Computed values

| Compound | Case | Functional | Remark | log10(r_net / s⁻¹) per site at 150 °C, competing reactions neglected | log10(r_net / s⁻¹) per site at 250 °C, competing reactions neglected | log10(r_net / s⁻¹) per site at 350 °C, competing reactions neglected | log10(r_net / s⁻¹) per site at 450 °C, competing reactions neglected |
|---|---|---|---|---|---|---|---|
| bare Ru(0001) | reaction C5H7N2* + H2 → IMe + H* at a full inhibitor layer of 1,3-dimethylimidazol-2-ylidene (bound by IMe → C5H7N2* + ½ H2; 3.8 per nm²), 1.57 nm² cell, gas at 10 Pa | transition-state theory on r2SCAN+rVV10 | this method missed its lab check on layers' densities and losses; a barrierless path may exist; the loss may only thin the layer; the saddle may be that of another motion | -9.0 | -5.5 | -3.2 | -1.5 |